{"compound": "Ir(acac)3(ads) → Ir(acac)2(ads) + acac(ads) on acac-precovered Ir(211) (1.1 acac/nm²)", "system": "1.82 nm² cell, acac: acetylacetonate", "method": "r2SCAN+rVV10//rev-vdW-DF2", "remark": "the same calculation in rev-vdW-DF2 missed its lab check on clean surfaces' barriers; any barrier to entering the layer is left out; DFT didn't follow the whole path", "transition-state energy referenced to the vapour-phase reactant [eV]": -2.12}